Computed values

Q: What does r²SCANh give for Ca2BiSbSe4F2 (space group Imma, no. 74) (remark: doubtful: it includes the strain energy of another functional's geometry)?
A: The energy relative to the composition-weighted average of CaBiSe2F and CaSbSe2F in their P4/nmm forms is 4.334 meV/atom.

Task: estimate the r²SCAN+D3(BJ) result for Ca4Bi3SbSe8F4 (space group I4mm).
Answer: energy relative to the composition-weighted average of CaBiSe2F and CaSbSe2F in their P4/nmm forms 2.304 meV/atom

Task: estimate the HSE06+D3(BJ) result for Ca4BiSb3Se8F4 (space group I4mm) (remark: doubtful: it includes the strain energy of another functional's geometry).
Answer: energy relative to the composition-weighted average of CaBiSe2F and CaSbSe2F in their P4/nmm forms 3.587 meV/atom